First-principles data

A (110) film of Ti4MnIr (about 8 Å thick, with Pt for the outermost Ir) was studied in v2-sregTM, where its work function equals 4.39 eV.
Within DFT-HSE06, the (100) surface of Pu [Fddd] (9.6 Å film) is found to have a work function of 3.05 eV.
A slab cut parallel to the (001) plane of Ca-Ni-In compound Ca₃Ni₄In₄ (about 8 Å thick (on the ordered crystal's own axes)) was studied in DFT (LDA), where its work function equals 4.03 eV.
The (100) face of barium platinum silicide BaPt₄Si₄ [I4/m, No. 87] (4.2 Å film) was studied in DFT-PBEsol, where its work function equals 4.56 eV.